Calculations on Ag1 S1 in C2/c with HSE06 hybrid DFT yield a theoretical band gap E_g of 0.0 eV.